HSE predicts that a Cu dopant on a Ba site (CuBa) in rhombohedral barium titanium oxide [R3m] has a distance from the Cu atom to its nearest neighbour, O (charge +1) of 1.84 Å, a displacement of the Cu atom from the lattice site (charge +1) of 1.51 Å, a distance from the Cu atom to its nearest neighbour, O (charge 0) of 1.96 Å, a displacement of the Cu atom from the lattice site (charge 0) of 1.39 Å, a distance from the Cu atom to its nearest neighbour, O (charge -1) of 2.13 Å and a displacement of the Cu atom from the lattice site (charge -1) of 0.84 Å.
HSE gives a Cu dopant on a Hf site (CuHf) in m-hafnium dioxide a distance from the Cu atom to its nearest neighbour, O (charge -1) of 1.92 Å, a displacement of the Cu atom from the lattice site (charge -1) of 0.26 Å, a distance from the Cu atom to its nearest neighbour, O (charge -2) of 1.89 Å, a displacement of the Cu atom from the lattice site (charge -2) of 0.67 Å, a distance from the Cu atom to its nearest neighbour, O (charge -3) of 1.93 Å and a displacement of the Cu atom from the lattice site (charge -3) of 0.91 Å.
r²SCAN gives a Cu dopant on a Ge site (CuGe) in rutile germanium oxide (remark: this charge state isn't settled) a distance from the Cu atom to its nearest neighbour, O (charge -2) of 1.96 Å and a displacement of the Cu atom from the lattice site (charge -2) of 0.00 Å.